Computed values

AlSiTaO6 (P42nm) by DFT (r2SCAN) -> mass density 6.492 g/cm³, average nearest-neighbor distance 1.822 Å, unit-cell edge length a 4.447 Å, cell length c 8.588 Å, average nearest-neighbor distance at the 6-coordinate Si site 1.797 Å
YB6 (Pm-3m), -2% (110) biaxial strain by DFT (r2SCAN) -> mass density 3.822 g/cm³, average nearest-neighbor distance 1.802 Å, shortest center-to-vertex distance in the B coordination polyhedron 1.593 Å, maximum distance from B to its first-shell neighbors 1.744 Å, strain component in the direction normal to (110) 1.654 %; vs measured: unstrained YB6 (cubic, Pm-3m): density = 3.72 g/cm³
Ti (Pm-3n) by DFT (PBEsol) -> mass density 4.763 g/cm³, average nearest-neighbor distance 2.631 Å, unit-cell edge length a 5.111 Å, mean distance between the Ti site and its first-shell neighbors 2.945 Å; vs measured: Ti (phase not stated): density = 4510 kg/m³ (100 K)
C18H10Se2 (P21/c) by r2SCAN+D3(BJ) -> mass density 1.987 g/cm³, average nearest-neighbor distance 1.219 Å, unit-cell edge length a 9.107 Å, length of lattice vector b 6.077 Å, cell length c 13.40 Å, conventional-cell β 120.0 °
Zr6CuGa2 (P-62m) by DFT (r2SCAN) -> mass density 6.849 g/cm³, average nearest-neighbor distance 2.815 Å, unit-cell edge length a 7.818 Å, cell length c 3.437 Å, mean distance between the Zr site and its first-shell neighbors 3.094 Å
Ti3O (R32) by DFT (PBEsol) -> mass density 5.000 g/cm³, average nearest-neighbor distance 2.052 Å, unit-cell edge length a 5.082 Å, cell length c 28.44 Å, average nearest-neighbor distance at the 2-coordinate Ti site 2.053 Å
WRuNi2Ge2 (P4mm) by DFT (r2SCAN) -> mass density 11.40 g/cm³, average nearest-neighbor distance 2.413 Å, unit-cell edge length a 3.574 Å, cell length c 6.246 Å, average nearest-neighbor distance at the 13-coordinate Ru site 2.834 Å
CuPt2IrAl4 (Cmmm) by DFT (r2SCAN) -> mass density 11.34 g/cm³, average nearest-neighbor distance 2.597 Å, unit-cell edge length a 6.188 Å, length of lattice vector b 12.05 Å, cell length c 2.962 Å, average nearest-neighbor distance at the 8-coordinate Ir site 2.599 Å
Cr3Co7 (C2/m) by DFT (r2SCAN) (remark: doubtful: a missing or small moment may come from starting with too little spin, or none) -> mass density 9.182 g/cm³, average nearest-neighbor distance 2.416 Å, unit-cell edge length a 12.47 Å, length of lattice vector b 3.438 Å, cell length c 4.885 Å, average nearest-neighbor distance at the 12-coordinate Co site 2.440 Å
Ag2ZnAsSeS3 (Cm), Cm ordered phase, 50% dissimilar pairs by DFT (r2SCAN) -> mass density 4.825 g/cm³, average nearest-neighbor distance 2.334 Å, unit-cell edge length a 11.67 Å, length of lattice vector b 7.829 Å, cell length c 8.028 Å, conventional-cell β 94.46 °
Cd3Sn2SeTe4 (R3m) by DFT (r2SCAN) -> mass density 6.748 g/cm³, average nearest-neighbor distance 3.034 Å, unit-cell edge length a 4.331 Å, cell length c 52.90 Å, average nearest-neighbor distance at the 6-coordinate Cd site 3.011 Å
La2SbTe (Cmme) by DFT (r2SCAN) -> mass density 6.290 g/cm³, average nearest-neighbor distance 3.237 Å, unit-cell edge length a 9.229 Å, length of lattice vector b 13.06 Å, cell length c 9.233 Å, average nearest-neighbor distance at the 6-coordinate Sb site 3.241 Å